Calculated properties

r²SCAN+U gives CaCuCo2F8 in Cmmm a formation energy from the elements of -2.66 eV per atom.
r²SCAN+U shifted to the HSE06 gap gives Ba5Mo2O10 in Cc a static refractive index n(0) of 2.15, an electronic part of the relative permittivity (εel) of 4.63, a 589 nm refractive index of 2.22, a static electronic birefringence of 0.031, a birefringence at 589 nm of 0.143 and a photon energy at which the direct absorption coefficient reaches 1 μm⁻¹ of 1.94 eV.
r²SCAN+rVV10 gives C8H5NO2 in P-1 an electron effective mass along a direction 6° from [001] of 1.5 m0, an effective mass mn* for electrons 7° away from the a axis of 4.1 m0 and an electron effective mass m* along a direction tilted 6° from the reciprocal axis b* of 24 m0.
r2SCAN predicts that La2PdAl6Si4 in R-3m has an unscreened free-electron (Drude) plasma energy of 3.58 eV, a smallest eigenvalue of the unscreened plasma frequency tensor of 1.99 eV, a position of the lowest plasmon resonance of 14.75 eV, a solar energy absorption of an opaque layer of 50 %, a luminous transmittance T_lum for a 10 nm thin film of 25 % and a width of the hyperbolic frequency range of 0.00 eV.
r2SCAN gives Mg3MnIr2 in Fd-3m a partial DOS of Mn 3d states at EF per eV and Mn atom of 0.17 and a partial DOS of Ir 5d states at EF per eV and Ir atom of 0.24.
r²SCAN+U predicts that CoMoO3(SeO3)·H2O in P-1 has a calculated electronic band gap of 2.69 eV.
r2SCAN gives YBiMg2O6 in R3 a mh* (ab plane) of 6.8 m0 and a hole mass parallel to the c-axis of 6.8 m0.
r2SCAN gives Hf4ZnIn2 in Cmmm a formation energy from the elements of -0.17 eV per atom.
r2SCAN gives Au2Ga in P21/m a shortest Au–Ga bond length of 2.58 Å.
r2SCAN predicts that Sr2Rh4BiAs3 in P-4m2 has a partial DOS of Sr 4d states at EF per eV and Sr atom of 0.35, a partial DOS of Rh 4d states at EF per eV and Rh atom of 0.66, a partial DOS of Bi 6s states at EF per eV and Bi atom of 0.065, a partial DOS of Bi 6p states at EF per eV and Bi atom of 0.33, a partial DOS of As 4s states at EF per eV and As atom of 0.040 and a partial DOS of As 4p states at EF per eV and As atom of 0.39.
r²SCAN shifted to the HSE06 gap predicts that BaThV2O8 in P-3m1 has a static refractive index n(0) of 1.87, an electronic part of the relative permittivity (εel) of 3.50, a 589 nm refractive index of 1.91, a static electronic birefringence of 0.081, a birefringence at 589 nm of 0.081 and a V-number of 28.
r2SCAN predicts that Ta4SiSb2 in I4/mcm has a ρλ along the worst axis of 25.0 ×10⁻¹⁶ Ω m².
r²SCAN+U predicts that Sr3Fe2(SeO3)6 in R-3c has a formation energy from the elements of -1.71 eV per atom.
r2SCAN gives 193Ir Mössbauer spectroscopy of ScTiIr in Pnma an Ir Mössbauer isomer shift with respect to iridium metal of 2.72 mm/s.
r2SCAN predicts that TlScS2 in P63/mmc has an incompressibility of 56 GPa.
r2SCAN predicts that LiCeOSe in P4/nmm has a number of electrons in occupied 5d states per Ce atom of 1.2, a band center ε_5d − E_VBM of occupied Ce states of -4.91 eV, a number of electrons in occupied 4f states per Ce atom of 1.2, a band center ε_4f − E_VBM of occupied Ce states of -0.51 eV, a number of electrons in occupied 2p states per O atom of 4.7 and a band center ε_2p − E_VBM of occupied O states of -4.78 eV.
r2SCAN gives Ta6Cu8Be15 in Fm-3m a CIELAB lightness L* of 80, an a* coordinate in CIELAB color space of 0.00, a CIE b* of 5 and a chroma C* of 5.
r2SCAN predicts that SrPd2Al9 in I41/amd has a partial DOS of Sr 4d states at EF per eV and Sr atom of 0.35, a partial DOS of Pd 4d states at EF per eV and Pd atom of 0.18 and a partial DOS of Al 3p states at EF per eV and Al atom of 0.25.
r2SCAN predicts that Cu2Mg3(AsO4)3 in C2/c has an energy above the convex hull of 0.0 meV per atom, an atomisation energy per atom of 4.61 eV per atom and a D_calc of 4.32 g/cm^3.
r²SCAN+rVV10 gives 121Sb Mössbauer spectroscopy of InSbCl6 in P3 a Sb Mössbauer shift δ (w.r.t. InSb) of -10.90 mm/s, an e²qQ for Sb of -0.72 mm/s, a Sb-site Vzz of 1.65 ×10²¹ V/m² and a ηQ(Sb) of 0.00.
r2SCAN gives YTiRu2 in P4/mmm an unscreened free-electron (Drude) plasma energy of 5.71 eV, a smallest eigenvalue of the unscreened plasma frequency tensor of 5.49 eV, a position of the lowest plasmon resonance of 11.36 eV, a solar energy absorption of an opaque layer of 43 %, a luminous transmittance T_lum for a 10 nm thin film of 16 % and a width of the hyperbolic frequency range of 0.00 eV.
r²SCAN+rVV10 gives CsYMnTe3 in Cmcm a Cs-site Vzz of 3.64 ×10²¹ V/m², a ηQ(Cs) of 0.36, a Cs quadrupolar coupling constant CQ (absolute value) of 0.302 MHz, a Cs NQR frequency ν_NQR (highest line) of 0.064 MHz, an Y-site Vzz of 2.60 ×10²¹ V/m² and a ηQ(Y) of 0.02.
r2SCAN gives CsSb2F7 in C2/c a Cs-site Vzz of 3.84 ×10²¹ V/m², a ηQ(Cs) of 0.25, a Cs quadrupolar coupling constant CQ (absolute value) of 0.319 MHz, a Cs NQR frequency ν_NQR (highest line) of 0.068 MHz, a Sb-site Vzz of -35.6 ×10²¹ V/m² and a ηQ(Sb) of 0.07.
r2SCAN gives Zr4TiCo in P4/mcc a calculated electronic band gap of 0.00 eV.
r2SCAN gives La2Fe5B4 in Fmmm a calculated electronic band gap of 0.00 eV.
r²SCAN+rVV10 predicts that Cd2Zn2Te3Se in C2 has a shear modulus of 19.1 GPa, a Young's modulus (Y) of 50.8 GPa, a Poisson coefficient of 0.33, a D_calc of 5.73 g/cm^3, a bulk modulus B of 50.1 GPa and a universal anisotropy index A^U of 0.88.
r²SCAN+rVV10 gives Tl2ZnBr8 in C2/m an energy above the convex hull of 66 meV per atom, an atomisation energy per atom of 2.29 eV per atom, a D_calc of 5.23 g/cm^3 and a ΔEf with SOC of -0.622 eV per atom.
r2SCAN predicts that SrCaNi2As2 in P-3m1 has a cell volume per atom of 20.4 Å3/atom.
r2SCAN predicts that Y2PdGa in P4/mmm has a real part of the dielectric constant at a wavelength of 633 nm of -2.6 and an ε2 at 633 nm of 17.
r2SCAN gives VRuIr in Cmcm a plasma energy ħω_p of 5.03 eV, a root-mean-square Fermi velocity of 3.70 ×10⁵ m/s, a resistivity–mean free path product (ρλ) of 7.94 ×10⁻¹⁶ Ω m², a minimum unscreened plasma frequency of 4.23 eV, a maximum Drude plasma frequency of 5.92 eV and a figure of merit ρλ along the optimal transport axis of 5.70 ×10⁻¹⁶ Ω m².
r2SCAN predicts that Cr2S3 in P-1 has a net magnetic moment μ of 0.00 Bohr magnetons per atom.
r2SCAN gives Cs2HBO2 in Cmc21 an energy spacing of the two uppermost valence bands of 0.00 eV.